Simulation summary

## CuTa2S4 (P3m1)
r²SCAN+rVV10 results
average discharge voltage to a 0.05 V cutoff vs. Li metal: 1.31 V
lithium storage capacity with a lower cutoff voltage of 0.05 V: 387 mAh/g
volume change on Li uptake down to 0.05 V: 87 %

## Cu3NbO4 (I-42m)
DFT-r2SCAN results
average discharge voltage to a 0.05 V cutoff vs. Li metal: 1.21 V
lithium storage capacity with a lower cutoff voltage of 0.05 V: 733 mAh/g
volume change on Li uptake down to 0.05 V: 75 %